Calculated properties

Q: What does GGA-PBE give for L12 LaTl3 (space group Pm-3m)?
A: The ħω_p (directional average) is 5.391 eV and the orientationally averaged ρλ figure of merit is 13.34 10⁻¹⁶ Ω m².